Computed values

At the HSE06 level, F on O's site next to interstitial H in monoclinic ZrO2 [P21/c] (charge +1, spin 1/2, on the O site with 3 Zr at a mean 2.09 Å, about C1 symmetry, nucleus: Zr with 7 O at 2.07 to 2.31 Å, 3.31 Å from the atom with the most spin) (remark: this charge is never the stable one) shows a local spin population from Voronoi analysis of 0.053 electrons, a PAW-sphere s spin population of the atom of 0.003 electrons and an integrated d spin density inside the atomic PAW sphere of 0.035 electrons.

According to r2SCAN on HSE06 geometries, the point defect Cr_Si in beta-N₄Si₃ (charge +1, spin 1/2, about Cs symmetry, nucleus: Si with 4 N at 1.72 to 1.76 Å, 3.11 Å from the atom with the most spin, mean of 2 alike) has a local spin population from Voronoi analysis of 0.003 electrons.

At the r2SCAN on HSE06 geometries level, a vacancy of Si next to interstitial H in diamond cubic Si [Fd-3m] (charge -1, spin 1, about C3v symmetry, nucleus: Si with 4 Si at 2.36 to 2.37 Å, 2.37 Å from the atom with the most spin, mean of 6 alike) (remark: the ground state is unsure) shows a local spin population from Voronoi analysis of 0.044 electrons.

At the PBEsol on HSE06 geometries level, the point defect Feᵢ in monoclinic HfO₂ (charge 0, spin 1, about C1 symmetry, nucleus: Hf with 7 O at 2.10 to 2.24 Å and 1 Fe at 2.73 Å, 2.73 Å from the atom with the most spin) shows a local spin population from Voronoi analysis of -0.046 electrons.

According to HSE06, the point defect Sn_Si in sinoite (N₂OSi₂) (charge -1, spin 1/2, about C1 symmetry, nucleus: Si with 1 O at 1.64 Å and 3 N at 1.66 to 1.72 Å, 3.09 Å from the atom with the most spin) (remark: this charge is never the stable one) has a local spin population from Voronoi analysis of 0.006 electrons, a PAW-sphere s spin population of the atom of -0.001 electrons, a site-projected net spin of p character (PAW sphere) of 0.001 electrons and an integrated d spin density inside the atomic PAW sphere of 0.003 electrons.

At the HSE06 level, a vacancy of Ge next to a vacancy of Si in zinc-blende SiGe [F-43m] (an ordered alloy, charge +1, spin 1/2, about Cs symmetry, nucleus: Ge with 4 Si at 2.38 to 2.44 Å, 5.97 Å from the atom with the most spin, mean of 2 alike) shows a local spin population from Voronoi analysis of 0.022 electrons, a PAW-sphere s spin population of the atom of 0.003 electrons and a site-projected net spin of p character (PAW sphere) of 0.012 electrons.

According to r2SCAN on HSE06 geometries, the point defect Coᵢ in 4H-CSi (4H polytype, charge 0, spin 1/2, about Cs symmetry, nucleus: C with 4 Si at 1.81 to 1.95 Å and 1 Co at 1.98 Å, 1.98 Å from the atom with the most spin) (remark: this charge is never the stable one) has a local spin population from Voronoi analysis of 0.017 electrons.

According to HSE06, the point defect V_Ge in Ge (at the measured lattice, charge -2, spin 1, about C3v symmetry, nucleus: Ge with 4 Ge at 2.45 to 2.51 Å, 2.51 Å from the atom with the most spin, mean of 6 alike) (remark: the ground state is unsure; probably depends on the cell's size; sensitive to the k-mesh) has a local spin population from Voronoi analysis of 0.058 electrons, a PAW-sphere s spin population of the atom of 0.004 electrons, a site-projected net spin of p character (PAW sphere) of 0.028 electrons and an integrated d spin density inside the atomic PAW sphere of 0.002 electrons.

According to DD-PBE0 on HSE06 geometries, Al on Sn's site next to a vacancy of O in rutile SnO2 [P42/mnm] (charge +2, spin 1/2, about Cs symmetry, nucleus: Sn with 6 O at 2.02 to 2.26 Å, 2.26 Å from the atom with the most spin) has a local spin population from Voronoi analysis of -0.005 electrons.

At the HSE06 level, a nearest-neighbor Cuᵢ–C_Si pair in quartz (O₂Si) [P3₂21] (charge 0, spin 1/2, about C2 symmetry, nucleus: Si with 4 O at 1.59 to 1.67 Å, 3.76 Å from the atom with the most spin, mean of 2 alike) shows a local spin population from Voronoi analysis of 0.001 electrons.

At the DD-PBE0 on HSE06 geometries level, a nearest-neighbor V_O–V_O pair in corundum (Al₂O₃) (charge -1, spin 1/2, about Ci symmetry, nucleus: Al with 5 O at 1.88 to 1.98 Å, 2.86 Å from the atom with the most spin, mean of 2 alike) shows a local spin population from Voronoi analysis of 0.024 electrons.

According to r2SCAN on HSE06 geometries, a vacancy of Ge in rutile GeO2 [P42/mnm] (charge -2, spin 1, about Ci symmetry, nucleus: O with 2 Ge at 1.90 Å, with the most spin, mean of 2 alike) has a local spin population from Voronoi analysis of 0.800 electrons.

According to DD-PBE0 on HSE06 geometries, the point defect Si_Hf in zircon-type HfO₄Si (charge +2, spin 1, about C1 symmetry, nucleus: Si with 4 O at 1.57 to 1.67 Å, 3.29 Å from the atom with the most spin) (remark: a lower, rearranged state exists) has a local spin population from Voronoi analysis of -0.014 electrons.

At the PBEsol on HSE06 geometries level, a nearest-neighbor Hᵢ–N_O pair in bixbyite In₂O₃ (charge +1, spin 1/2, about C1 symmetry, nucleus: In with 5 O at 2.14 to 2.32 Å and 1 N at 2.15 Å, 2.15 Å from the atom with the most spin) (remark: this charge is never the stable one) shows a local spin population from Voronoi analysis of -0.005 electrons.

According to PBEsol on HSE06 geometries, the point defect V_Ga in GaP (charge -1, spin 1, about C3v symmetry, nucleus: P with 4 Ga at 2.36 to 2.39 Å, 3.91 Å from the atom with the most spin, mean of 6 alike) has a local spin population from Voronoi analysis of 0.042 electrons.

According to r2SCAN on HSE06 geometries, P on N's site next to interstitial H in wurtzite GaN [P63mc] (charge 0, spin 1/2, about Cs symmetry, nucleus: P with 1 H at 1.69 Å and 4 Ga at 2.22 to 2.27 Å, part of the defect, 1.69 Å from the atom with the most spin) (remark: this charge is never the stable one) has a local spin population from Voronoi analysis of 0.150 electrons.